SrCrF4 (strontium chromium fluoride) [C2/c] / r2SCAN+U / density-of-states mass of conduction electrons 9.9 m_e / CB effective density of states at 300 K 7.8e+20 cm⁻³ / energy separation to the next conduction band of the same spin 0.00 eV / spin splitting between the conduction band edges 0.27 eV / mh 16 m_e / density of states effective mass of holes 9.0 m_e
ScTi2Te4 (scandium titanium telluride) [C2/m] / r2SCAN+rVV10 / maximum sphere-projected spin moment 1.11 Bohr magnetons